First-principles data

Formula, Space group, Method, Result
monoclinic CoP2O6, No. 5, PBEsol+U+V, d-projected weight at the valence-band maximum (VBM) within PBEsol+U+V 7 %; mean Hubbard parameter U from linear-response calculations 8.52 eV; mean extended Hubbard parameter V for metal–ligand pairs (linear response) 1.59 eV
monoclinic CsFeSe2, No. 12, HSE06, theoretical direct gap Eg^dir 2.32 eV
tetragonal CeMgOsSi, No. 129, r2SCAN, mean atomic volume 24.0 Å^3/atom
tetragonal MgB2Se4, No. 82, r2SCAN, optical dielectric constant calculated with r2SCAN 6.26